First-principles data

Task: estimate the transition-state theory on r2SCAN+rVV10 result for the reaction HfCl4 → HfCl3* + Cl* at a full inhibitor layer of HCOOH (bound by HCOOH + OH* → CHO2* + H2O; 6.7 per nm²) on amorphous HfO2 with 6.7 OH per nm² (1.19 nm² cell, gas at 10 Pa) (remark: not checked against measurements; from a constrained structure, not a true saddle; one patch of a glass that a learned potential made; other bonds change too; the product can fall back, so it assumes a further step that takes 1 s; with estimated vibrations).
Answer: log10(net TOF / s⁻¹) at 150 °C, without competing reactions -15.0, log10(net TOF / s⁻¹) at 250 °C, without competing reactions -14.6 and log10(net TOF / s⁻¹) at 350 °C, without competing reactions -14.4